Q: What does HSE give for Ag3AlS4 (space group Pmm2)?
A: The density of states within about 0.4 eV of the Fermi level is 0.484 states/eV per atom.

Task: estimate the r²SCAN result for Co4Si (space group I4/m) (spins ferromagnetic).
Answer: density of states within about 0.4 eV of the Fermi level 0.782 states/eV per atom, spin polarisation near the Fermi level -56.38 % and largest spin moment on one atom 1.673 μB

Task: estimate the GGA-PBEsol result for Ba2Ru3O8 (space group C2/m) (-2.4% biaxial strain in the (001) plane).
Answer: density of states within about 0.4 eV of the Fermi level 0.633 states/eV per atom, energy relative to the unstrained cell 5.532 meV/atom and mean in-plane stress, positive in tension -2.251 GPa

Q: What does MVS give for Au6Sn2Bi3Sb (space group Amm2)?
A: The density of states within about 0.4 eV of the Fermi level is 0.421 states/eV per atom.

Task: estimate the vdW-DF3-opt1 result for Zr3Co4Ge4 (space group Immm).
Answer: density of states within about 0.4 eV of the Fermi level 0.752 states/eV per atom

Q: What does HSE give for Co6Ga5Al (space group Cmmm)?
A: The density of states within about 0.4 eV of the Fermi level is 0.330 states/eV per atom.

Q: What does r²SCAN give for TiNb11 (space group Cmmm) (-3% uniaxial strain along [100])?
A: The density of states within about 0.4 eV of the Fermi level is 1.378 states/eV per atom.

Task: estimate the HSE12s result for Hf7NbC2N2 (space group Pmm2).
Answer: density of states within about 0.4 eV of the Fermi level 0.354 states/eV per atom

Task: estimate the rev-vdW-DF2 result for Pt2Re2Se5Te3 (space group P3m1).
Answer: density of states within about 0.4 eV of the Fermi level 0.673 states/eV per atom and spin polarisation near the Fermi level 2.83 %

Q: What does vdW-DF2 give for V4SeTe7 (space group P3m1)?
A: The density of states within about 0.4 eV of the Fermi level is 0.527 states/eV per atom, the spin polarisation near the Fermi level is 60.11 % and the largest spin moment on one atom is 1.458 μB.

Q: What does WC give for Cr4InTe8 (space group F-43m) (spins parallel)?
A: The density of states within about 0.4 eV of the Fermi level is 0.328 states/eV per atom, the spin polarisation near the Fermi level is 60.15 % and the largest spin moment on one atom is 2.858 μB.

Task: estimate the LDA result for Ta2WVS8 (space group Imm2) (at 1 GPa).
Answer: density of states within about 0.4 eV of the Fermi level 0.562 states/eV per atom

Task: estimate the GGA-PBEsol result for Ta3WO8 (space group I4/mmm).
Answer: density of states within about 0.4 eV of the Fermi level 1.065 states/eV per atom

Task: estimate the rev-vdW-DF2 result for HfTiTa2Si8 (space group P2) (+4.5% shear strain between [001] and [010]).
Answer: density of states within about 0.4 eV of the Fermi level 0.283 states/eV per atom, energy relative to the unstrained cell 9.213 meV/atom and shear stress 4.383 GPa

Q: What does r²SCAN give for SrCaAgMg (space group P21/m)?
A: The density of states within about 0.4 eV of the Fermi level is 0.665 states/eV per atom and the energy relative to the Pm order is -26.79 meV/atom.

Task: estimate the r²SCAN+D3(BJ) result for V2Zr2Se7Te (space group Pm).
Answer: density of states within about 0.4 eV of the Fermi level 0.424 states/eV per atom, spin polarisation near the Fermi level 67.21 % and largest spin moment on one atom 1.544 μB

Task: estimate the HSE result for MgCdRh8Zn4Si2 (space group I4/mmm).
Answer: density of states within about 0.4 eV of the Fermi level 0.249 states/eV per atom

Task: estimate the r²SCAN result for L12 CrPd3 (+1.6% biaxial strain in the (001) plane).
Answer: density of states within about 0.4 eV of the Fermi level 1.104 states/eV per atom, largest spin moment on one atom 3.584 μB, energy relative to the unstrained cell 3.222 meV/atom and mean in-plane stress, positive in tension 2.111 GPa

Task: estimate the rev-vdW-DF2 result for VSn2Pt2Se10 (space group P-3m1).
Answer: density of states within about 0.4 eV of the Fermi level 0.343 states/eV per atom, spin polarisation near the Fermi level 47.02 % and largest spin moment on one atom 1.451 μB

Q: What does HSE give for Ti2NbCo8Al (space group Fmmm) (+2% biaxial strain in the (001) plane, other dimensions held)?
A: The density of states within about 0.4 eV of the Fermi level is 0.423 states/eV per atom.

Q: What does MS1 give for SiGe8C7 (space group P3m1)?
A: The density of states within about 0.4 eV of the Fermi level is 0.199 states/eV per atom.

Q: What does GGA-PBEsol give for Cd2Si2PAs3 (space group Cm) (P1 order with 50% unlike pairs)?
A: The density of states within about 0.4 eV of the Fermi level is 0.125 states/eV per atom and the energy relative to the C2 order is 85.64 meV/atom.

Task: estimate the r²SCAN result for Fe3Ir3Co8 (space group Cmmm) (+1.5% uniaxial strain along [010]).
Answer: density of states within about 0.4 eV of the Fermi level 0.722 states/eV per atom, spin polarisation near the Fermi level -46.30 % and largest spin moment on one atom 3.130 μB

Task: estimate the rVV10 result for TaNb5C3Se6 (space group Cm).
Answer: density of states within about 0.4 eV of the Fermi level 0.268 states/eV per atom, shear modulus (Hill average) 36.79 GPa, Young's modulus (Hill average) 93.38 GPa and Poisson's ratio (Hill average) 0.269

Q: What does HSE06+D3(BJ) give for Zr2NbSnS8 (space group P2/m)?
A: The density of states within about 0.4 eV of the Fermi level is 0.185 states/eV per atom.

Task: estimate the HSE result for Zr4MoGa3 (space group I4/mcm) (at 4 GPa).
Answer: density of states within about 0.4 eV of the Fermi level 0.709 states/eV per atom

Q: What does v2-sregTM give for NiGe2 (space group Cmce) (+2% biaxial strain in the (010) plane)?
A: The density of states within about 0.4 eV of the Fermi level is 0.384 states/eV per atom.

Q: What does MS-PBEl give for Ru2Si3Ge (space group Pn-3m)?
A: The density of states within about 0.4 eV of the Fermi level is 0.642 states/eV per atom.

Q: What does MS-PBEl give for Hg2Sn2AsSb3 (space group Fmm2)?
A: The density of states within about 0.4 eV of the Fermi level is 0.183 states/eV per atom.

Task: estimate the r²SCAN result for silicon ditelluride (space group Pa-3) (+1.6% uniaxial strain along [111], other dimensions held).
Answer: density of states within about 0.4 eV of the Fermi level 0.572 states/eV per atom, energy relative to the unstrained cell 1.796 meV/atom and uniaxial stress, positive in tension 1.270 GPa

Q: What does GGA-PBEsol give for HfFe2Al (space group Pm-3m)?
A: The density of states within about 0.4 eV of the Fermi level is 1.121 states/eV per atom, the largest spin moment on one atom is 0.165 μB and the energy relative to the Fm-3m order is 56.60 meV/atom.

Task: estimate the GGA-PBEsol result for Co3CuSe4S4 (space group C2/m) (+3% shear strain between [010] and [100]).
Answer: density of states within about 0.4 eV of the Fermi level 0.543 states/eV per atom, energy relative to the unstrained cell 1.225 meV/atom and shear stress 0.802 GPa